First-principles data

transition-state theory on r²SCAN+rVV10 predicts that the reaction O-H* + MoOCl4 → O-MoOCl3* + HCl at a full inhibitor layer of trimethoxy(propyl)silane (bound by Si(nPr)(OMe)3 + H* → SiC5H13O2* + CH4O; 2.8 per nm²), less one molecule per cell, on amorphous SiO2 with 4.1 OH per nm² (1.45 nm² cell, gas at 10 Pa) (remark: not checked against measurements; one patch of a glass that a learned potential made; the slab has a lower form; with estimated vibrations) has a log10[k_des(product) (s⁻¹)] at 400 °C of 10.8 and a log10 γ (γ = reaction probability per collision) at 400 °C of -3.2.
transition-state theory on r²SCAN+rVV10 predicts that the reaction C4H9S* → C4H8 + S* + H* at a full inhibitor layer of butanethiol (bound by BuSH + OH* → C4H9S* + H2O; 3.1 per nm²) on amorphous Ta2O5 film surface with an areal OH density of 4.7/nm² (1.27 nm² supercell) (remark: this method missed its lab check on layers' densities and losses; one patch of a glass that a learned potential made; the slab has a lower form) has a log10[k_des(product) (s⁻¹)] at 250 °C of 12.4.
transition-state theory on r²SCAN+rVV10 gives the reaction [C6H4N3]H* + Hf(NMe2)4 → [C6H4N3]Hf(NMe2)3* + HNMe2 (Hf(NMe2)4 = tetrakis(dimethylamido)hafnium) at a full inhibitor layer of benzotriazole (bound by benzotriazole → C6H5N3*; 2.0 per nm²) on clean W(110) (surface cell area 1.48 nm², p = 10 Pa) (remark: not checked against measurements; with estimated vibrations) a log10[k_des(product) (s⁻¹)] at 250 °C of 11.1 and a log10 γ (γ = reaction probability per collision) at 250 °C of -1.9.
transition-state theory on optB88-vdW//r²SCAN+rVV10 gives the reaction [C4H9S]* + MoCl5 → Cl* + [C4H9S]MoCl4 at a full inhibitor layer of butanethiol (bound by BuSH + OH* → C4H9S* + H2O; 3.3 per nm²) on amorphous HfO2 film surface with an areal OH density of 6.7/nm² (surface cell area 1.19 nm², p = 10 Pa) (remark: not checked against measurements; in the adsorbed product the ligand only bridges to the surface; one patch of a glass that a learned potential made; the separated products may be too high; with estimated vibrations) a log10[k_des(product) (s⁻¹)] at 400 °C of 12.2.